Calculated properties

compound, space group, method, ΔHf [eV atom⁻¹], observed
rhombohedral SrZrAs₂, "R-3m, no. 166", r2SCAN, -1.38, -
cubic YZn₁₁, "Pm-3m, no. 221", r2SCAN, -0.23, -
SrSmCrRuO6, P2/c, r2SCAN, -2.58, -
tetragonal CuScGaPN₄, "I-4, no. 82", r2SCAN, -0.82, -
cubic Ru₂FeSi, "Fm-3m, no. 225", r2SCAN, -0.46, -
tetragonal CaRuO₄, "I4₁/amd, no. 141", r2SCAN, -1.76, -
tetragonal Cu₄WO₅, "P-42m, no. 111", r2SCAN, -1.19, -
rhombohedral Mg₃SbP, "R3c, no. 161", r2SCAN+rVV10, -0.60, -
orthorhombic Rh₄As₃, "Pnma, no. 62", r2SCAN, -0.53, -
Li23Mg6V3N16, I-43m, r2SCAN, -0.79, -
MoO2F, P4/mbm, r2SCAN+rVV10, -2.26, -
monoclinic VBSeS₃, "C2/m, no. 12", r2SCAN+rVV10, -0.65, -
orthorhombic ZrTa₂O₇, "Pnna, no. 52", r2SCAN+rVV10, -3.29, -
tetragonal ordered BeIn₀.₇₅Al₀.₂₅BS₄, "P-4, no. 81", r2SCAN, -0.78, -
cubic SmCu₃Fe₄O₁₂, "Im-3, no. 204", r2SCAN+U, -1.62, -
hexagonal barium chloride, "P6₃/mmc, no. 194", r2SCAN+rVV10, -2.94, "BaCl2 (C23, Pnma): formation enthalpy -859.8 kJ/mol (298 K)"